Q: What does r2SCANh give for delta-Gd₆UO₁₂?
A: The largest spin moment on one atom is 6.775 μB.

Task: estimate the GGA-PBEsol result for BaSrFeSbO₆ in F4̄3m, No. 216.
Answer: volume 12.9 Å³ per atom

Q: What does PBEsol+DMFT give for MnNi₃Co₂ in Amm2, No. 38?
A: The largest lasting moment of a d shell in the paramagnet is 2.414 μB and the largest instantaneous moment of a d shell is 2.958 μB.

Q: What does GGA-PBEsol give for Eu4La4Sb3As in Amm2?
A: The density is 7.315 g/cm³, the mean distance to the nearest neighbour is 3.159 Å, the lattice constant a is 6.456 Å, the lattice constant b is 6.450 Å, the lattice constant c is 17.48 Å and the mean distance from the Eu site to its first shell of neighbours is 3.578 Å.